Computed values

rhombohedral CCdN2 (space group R-3m, #166), (01-12) face / r²SCAN / specific surface energy 0.41 J/m²
monoclinic Ac2O3 (space group P21/m, #11), (100) face / r²SCAN+rVV10 / specific surface energy 0.99 J/m²
trigonal AsN3Zr3 (space group P-31m, #162), (2-1-12) face / r²SCAN / specific surface energy 1.06 J/m²
TaIrAu (space group Pnma), (001) surface / r²SCAN / specific surface energy 2.05 J/m²
orthorhombic O7P2Th (space group Pca21, #29), (010) face / r²SCAN / specific surface energy 0.36 J/m²
tetragonal Cs2F4Sr (space group I4/mmm, #139), (100) face / r²SCAN+rVV10 / specific surface energy 0.35 J/m²
Hf2N2Po (space group C2/c), (100) surface / r²SCAN / specific surface energy 0.48 J/m²
monoclinic Li2N12Ti9 (space group C2/m, #12), (001) face / PBEsol / specific surface energy 0.56 J/m²
trigonal CoGaGe2Ni (space group P3m1, #156), (10-10) face, ISPIN = 1 / PBEsol / specific surface energy 1.07 J/m²
Ti2RuIr2Ge2 (space group I-42d), (110) surface / r²SCAN / specific surface energy 2.04 J/m²
tetragonal Cu2GaPd5 (space group P4/mmm, #123), (113) face / r²SCAN / specific surface energy 1.60 J/m²
tetragonal HfMgPt5 (space group P4/mmm, #123), (112) face / r²SCAN / specific surface energy 1.60 J/m²
orthorhombic Ca2PtSi3 (space group Fmmm, #69), (110) face / r²SCAN / specific surface energy 1.10 J/m²
tetragonal La2NO (space group P4/mmm, #123), (210) face / r²SCAN / specific surface energy 1.01 J/m²
corundum-type O3Rh2, (01-12) face / r²SCAN+rVV10 / specific surface energy 1.87 J/m²
trigonal AlBeCaN4P (space group P31, #144), (0001) face / r²SCAN (remark: may be polar) / specific surface energy 2.47 J/m²
orthorhombic GeSi3Ti2 (space group Amm2, #38), (102) face / r²SCAN / specific surface energy 1.41 J/m²
rhombohedral Al5Co4Mn (space group R-3m, #166), (0001) face / r²SCAN / specific surface energy 1.91 J/m²
trigonal GeRu4SnTa2 (space group P-3m1, #164), (10-12) face / r²SCAN / specific surface energy 1.61 J/m²
orthorhombic Hf16Mg16N31P (space group Fmm2, #42), (010) face / r²SCAN / specific surface energy 1.10 J/m²
monoclinic Cs2HfO12TeW2 (space group C2/m, #12), (101) face / r²SCAN (remark: may be polar) / specific surface energy 1.33 J/m²
orthorhombic BaCs2O4Si (space group Cmce, #64), (112) face / r²SCAN / specific surface energy 0.43 J/m²
orthorhombic Ba3Bi4Br12Sr9 (space group Pmmm, #47), (110) face / r²SCAN / specific surface energy 0.37 J/m²
orthorhombic LaNi2Zn3 (space group Pnma, #62), (001) face, ISPIN = 1 / r²SCAN / specific surface energy 1.11 J/m²
rhombohedral Ge3Mo3NiSi (space group R3, #146), (10-11) face, ISPIN = 1 / r²SCAN / specific surface energy 1.62 J/m²
Ge2WO2F6 (space group Pc), (11-1) surface / r²SCAN+rVV10 (remark: perhaps lowered by a distortion) / specific surface energy 0.32 J/m²
tetragonal AlBaLaO6Ti (space group P4mm, #99), (001) face / r²SCAN (remark: may be polar) / specific surface energy 1.27 J/m²
orthorhombic InLiMg2Te4 (space group Pmn21, #31), (110) face / r²SCAN+rVV10 / specific surface energy 0.39 J/m²
monoclinic Al2HfMg2Na6O12Sn (space group C2, #5), (132) face / r²SCAN / specific surface energy 0.88 J/m²
cubic Hf2Nd2O7 (space group Fd-3m, #227), (331) face, same facet, different termination / r²SCAN / specific surface energy 1.44 J/m²
trigonal Al2Ga3Sc (space group P-3m1, #164), (01-11) face / r²SCAN / specific surface energy 0.89 J/m²
Sc2SnO (space group P3121), (20-21) surface / r²SCAN / specific surface energy 1.14 J/m²